When Pd2Cu7 (P-31m) is calculated with SevenNet-0 (machine-learned potential), the volume per atom is 13 Å3/atom.

We ran r2SCAN+D4 on a (11-20)-oriented MgS2 surface (R-3m) (5.9 Å thin film) and found that its calculated bandgap energy is 1.4 eV.

We ran PBEsol+DMFT on full-Heusler TiCo2Si and found that its largest long-lived d-shell local moment in the paramagnetic state is 0.455 Bohr magnetons, its instantaneous d-shell moment (maximum over sites) is 1.423 Bohr magnetons and its mass enhancement factor is 1.812.

We ran DFT (PBEsol) on the Mn_{Mg} defect (14-fold site) in Mg4Sc5Al (P4/mmm) (1 out of 16) and found that its substitution energy is 0.2 eV.

When W3ReSe7Te (Pm) is calculated with DFT (LDA), the average DOS within approximately ±0.4 eV of the Fermi level is 0.225 states/eV per atom.

When MnCuIn2 (P4/mmm) is calculated with SevenNet-0 (machine-learned potential), the K0 is 72 GPa.

When the neutral V_{As} defect (site 2 of 2) in In4NAs3 (Amm2) (cell size N_atoms = 32) is calculated with SOGGA, the average DOS within approximately ±0.4 eV of the Fermi level is 0.131 states/eV per atom.

We ran rVV10 on a free-standing 2D crystal of LuHCl (R-3m) (3 ML) and found that its cleavage energy Ecl is 0.3 J m⁻².

We ran DFT (LDA) on a (110)-oriented Cs2NaTiF6 surface (Fm-3m) (9.3 Å thin film) and found that its maximum site-projected spin moment is 0.958 Bohr magnetons.

When NaTl2CrCl6 (P-3m1) is calculated with DFT (PBEsol), the modulus of rigidity (Hill average) is 6.67 GPa, the Hill Young's modulus EH is 16.56 GPa, the elastic stiffness coefficient c11 is 26.86 GPa, the elastic stiffness coefficient c12 is 9.06 GPa, the elastic stiffness coefficient c13 is 0.98 GPa and the elastic stiffness coefficient c33 is 22.37 GPa.

When the Hg_{Na} defect in NaBe4As3 (P4/mmm) (1 out of 8) is calculated with DFT (LDA) (remark: doubtful: it includes the strain energy of another functional's geometry), the substitution energy is 1.9 eV.

When a sheet of Sn3GeS4Se4 is calculated with hybrid DFT (HSE06), the ionization energy is 6.5 eV.